formula; symmetry; method; result
RuOI2; Immm, no. 71; r2SCAN+rVV10; "Ru 4d contribution to N(EF) in states per eV per Ru atom 0.17; O 2p contribution to N(EF) in states per eV per O atom 0.024; I 5p contribution to N(EF) in states per eV per I atom 0.12"
Ti4AlSiN2; P-6m2, no. 187; r2SCAN; compression modulus 178 GPa
AgCuPO4; I-4, no. 82; r2SCAN; "hull distance 31 meV per atom; cohesive energy (E_coh) 4.54 eV per atom; density 4.94 g/cm³"
C4H8N4O2; P-1, no. 2; r2SCAN+rVV10; "avg. Bader vol. (C) 7.1 Å^3; avg. Bader vol. (H) 3.2 Å^3; avg. Bader vol. (O) 17.8 Å^3; avg. Bader vol. (N) 16.0 Å^3"
Mg2InTi3S8; R-3m, no. 166; r2SCAN; normalized first moment of the occupied S 3p projected density of states about EF -3.68 eV
AgUI6; P-31m, no. 162; r2SCAN+rVV10; "4d-projected electron count per Ag site in the occupied bands 9.9; normalized first moment of the occupied Ag 4d projected density of states about the VBM -3.10 eV; 6d-projected electron count per U site in the occupied bands 2.7; 5f-projected electron count per U site in the occupied bands 2.9; normalized first moment of the occupied U 5f projected density of states about the VBM -0.97 eV; 5p-projected electron count per I site in the occupied bands 5.1"
Ba4ZnN; I4_1/a, no. 88; r2SCAN; magnetic moment on the nitrogen atom 0.03 μB
ZnGeSe2; P3m1, no. 156; r2SCAN+rVV10; effective mass of electrons 0.29 m0
Ag2CdI4; I-42m; r2SCAN+rVV10; splitting of the top two valence bands 0.00 eV
Y5Ir2Au; I4/mcm, no. 140; r2SCAN; "perceptual lightness L* 79; CIELAB red-green coordinate a* 2; b* value 1; metric chroma C*ab 2"
Nb3Co5; Cmmm, no. 65; r2SCAN; "σ_abs/V for a small spherical nanoparticle in water at λ = 400–700 nm 8.4 μm²/μm³; σ_abs/V for a small spherical nanoparticle in water at λ = 700–1350 nm 3.5 μm²/μm³"
TiAlB4; Immm, no. 71; r2SCAN; "intensity reflection coefficient at 450 nm 42 %; intensity reflection coefficient at 550 nm 50 %; intensity reflection coefficient at 633 nm 50 %; intensity reflection coefficient at 650 nm 50 %"